DFT results

## CuInSn (space group P42/mmc)
HSE12 results
remark: doubtful: it includes the strain energy of another functional's geometry
total energy with respect to the F$\bar{4}$3m structure: 11.16 meV/atom